Within r2SCAN on r2SCAN+rVV10 geometries, a vacuum-separated HfO₂ (101) slab containing 8 cation planes and constructed from the non-centrosymmetric orthorhombic structure (space group Pca2_1) (polar axis c, at -1.5% biaxial strain, with 1 × (OH⁻ added on the positive face and H⁺ added on the negative face) per 35 Å² cell) (remark: not checked against measurements) is found to have an E_surf (mean of both faces, relative to the equally strained crystal and free H2O at 0 K) of 1.28 J/m², an energy relative to the bulk monoclinic (P21/c) phase without strain and free H2O at 0 K of 440.8 meV per cation and a ΔE_bulk of the parent crystal at the same strain vs. the strain-free m-phase (P21/c) of 88.0 meV per cation.
Within LDA on r2SCAN+rVV10 geometries, an isolated slab with 5 metal-atom layers built from bulk P42/nmc ZrO₂ in the (101) orientation (indexed on a 3.6 × 3.6 × 5.2 Å cell, with 2 × (O replaced by 2 F) on each face per 45 Å² cell) (remark: not checked against measurements) is found to have an E_surf (mean of both faces, relative to the crystal and free HF and H2O at 0 K) of -0.14 J/m², an energy measured from bulk monoclinic (P21/c) and reservoirs of free HF and H₂O at 0 K of 15.3 meV per cation, a parent bulk phase energy with the monoclinic (P21/c) bulk set to zero of 54.7 meV per cation, a substitution energy per O replaced with 2 F, relative to the clean slab, with HF as reactant and H₂O as by-product (negative if exothermic) of -2.199 eV and a size of the vacuum-level shift from one face to the other of 0.00 eV.
Within r2SCAN+rVV10, a vacuum-separated Hf₀.₅Zr₀.₅O₂ (110) slab containing 8 cation planes and constructed from the non-centrosymmetric orthorhombic structure (space group Pca2_1) (polar axis c, Hf and Zr in alternate planes, at +3% biaxial strain, bare) (remark: not checked against measurements) is found to have an E_surf (mean of both faces, relative to the equally strained crystal) of 1.80 J/m², an energy relative to the unstrained bulk monoclinic (P21/c) phase of 664.8 meV per cation, a ΔE_bulk of the parent crystal at the same strain vs. the strain-free m-phase (P21/c) of 116.9 meV per cation and a size of the vacuum-level shift from one face to the other of 0.00 eV.